Simulation summary

Te substituting for Se (site 1 of 3) in HfSn4S7Se3 in P1 (1 in 6) was studied in PBE+D3(BJ), where its lattice constant a equals 3.715 Å, its lattice constant b equals 8.689 Å, its lattice constant c equals 11.60 Å, its mean distance from the doped site to its 3 nearest neighbours equals 2.881 Å and its change in volume per atom equals 1.375 %.